DD-PBE0 gives one added water molecule (whole or as two hydroxyls) in amorphous In-Ga-Zn oxide (In:Ga:Zn = 2:1:2) (at a site beside a void where it rests at charge 0 as a whole molecule, with O bonded to Zn at 2.07 Å) (remark: a learned potential made the glass; not checked against measurements, and a related check on crystals missed; one site in one model) a ΔE(molecule → 2 OH) of -0.02 eV. HISS gives one absorbed water molecule (undissociated or split into a hydroxyl pair) in an amorphous oxide with cation ratio In:Ga:Zn = 10:1:1 (at a site beside a void where it rests at charge 0 as two hydroxyls, with O bonded to Zn at 2.11 Å, In at 2.16 Å, In at 2.26 Å, and O bonded to Zn at 2.10 Å, In at 2.14 Å, In at 2.39 Å) (remark: a learned potential made the glass; not checked against measurements, and a related check on crystals missed; one site in one model; includes a lasting rearrangement of the glass) a ΔE(molecule → 2 OH) of -1.00 eV. HSE06 (relaxed in HSE06) predicts that one absorbed water molecule (undissociated or split into a hydroxyl pair) in amorphous InGaZnO4 at a reduced mass density of 5.24 g/cm³ (at a site beside a void where it rests at charge 0 as two hydroxyls, with O bonded to Zn at 2.04 Å, In at 2.21 Å, Zn at 2.27 Å, and O bonded to Zn at 1.98 Å, In at 2.15 Å) (remark: a learned potential made the glass; not checked against measurements, and a related check on crystals missed; one site in one model) has a ΔE(molecule → 2 OH) of -0.46 eV. HSE06 (relaxed in HSE06) predicts that one absorbed water molecule (undissociated or split into a hydroxyl pair) in an amorphous oxide with cation ratio In:Ga:Zn = 3:2:1 (at a site beside a void where it rests at charge 0 as two hydroxyls, with O bonded to Ga at 1.98 Å, In at 2.23 Å, In at 2.44 Å, and O bonded to Ga at 1.97 Å, In at 2.18 Å) (remark: a learned potential made the glass; not checked against measurements, and a related check on crystals missed; one site in one model) has a ΔE(molecule → 2 OH) of -0.98 eV. HSE06 (relaxed in HSE06) gives one added water molecule (whole or as two hydroxyls) in amorphous In-Ga oxide (In:Ga = 1:5) (at a site beside a void where it rests at charge 0 as two hydroxyls, with O bonded to Ga at 1.96 Å, Ga at 2.25 Å, In at 2.31 Å, and O bonded to Ga at 1.91 Å, Ga at 1.96 Å) (remark: a learned potential made the glass; not checked against measurements, and a related check on crystals missed; one site in one model) a ΔE(molecule → 2 OH) of -0.33 eV. HSE06 (relaxed in HSE06) predicts that one absorbed water molecule (undissociated or split into a hydroxyl pair) in an amorphous oxide with cation ratio In:Ga:Zn = 1:2:1 (at a site beside a void where it rests at charge 0 as two hydroxyls, with O bonded to Ga at 2.06 Å, In at 2.19 Å, In at 2.39 Å, and O bonded to Ga at 1.90 Å, Zn at 2.20 Å, Zn at 2.32 Å) (remark: a learned potential made the glass; not checked against measurements, and a related check on crystals missed; one site in one model; includes a lasting rearrangement of the glass) has a ΔE(molecule → 2 OH) of -0.93 eV. HSE06 predicts that one absorbed water molecule (undissociated or split into a hydroxyl pair) in an amorphous oxide with cation ratio In:Ga:Zn = 3:1:1 (at a site beside a void where it rests at charge 0 as two hydroxyls, with O bonded to Ga at 1.89 Å, In at 2.23 Å, and O bonded to Ga at 1.97 Å, In at 2.23 Å) (remark: a learned potential made the glass; not checked against measurements, and a related check on crystals missed; one site in one model) has a ΔE(molecule → 2 OH) of -0.27 eV. HSE06 (relaxed in HSE06) gives one added water molecule (whole or as two hydroxyls) in amorphous In-Ga-Zn oxide (In:Ga:Zn = 2:1:1) (at a site beside a void where it rests at charge 0 as two hydroxyls, with O bonded to Zn at 1.97 Å, Zn at 2.04 Å, Ga at 2.08 Å, and O bonded to Zn at 2.01 Å, In at 2.23 Å, In at 2.35 Å) (remark: a learned potential made the glass; not checked against measurements, and a related check on crystals missed; one site in one model; includes a lasting rearrangement of the glass) a ΔE(molecule → 2 OH) of -1.08 eV. HISS gives one added water molecule (whole or as two hydroxyls) in amorphous In-Ga oxide (In:Ga = 2:1) (at a site beside a void where it rests at charge 0 as two hydroxyls, with O bonded to In at 2.12 Å, In at 2.27 Å, In at 2.50 Å, and O bonded to Ga at 1.99 Å, In at 2.12 Å) (remark: a learned potential made the glass; not checked against measurements, and a related check on crystals missed; one site in one model) a ΔE(molecule → 2 OH) of -0.36 eV. DD-PBE0 gives one added water molecule (whole or as two hydroxyls) in amorphous In-Ga oxide (In:Ga = 1:1) (at a site beside a void where it rests at charge 0 as two hydroxyls, with O bonded to Ga at 1.86 Å, In at 2.14 Å, and O bonded to Ga at 2.01 Å, In at 2.41 Å, In at 2.60 Å) (remark: a learned potential made the glass; not checked against measurements, and a related check on crystals missed; one site in one model) a ΔE(molecule → 2 OH) of -0.61 eV.